Calculated properties

Calculations on C12H12B2F4N4O (P21) with r2SCAN+rVV10 yield an energy separation between the two highest valence bands of 0.00 eV.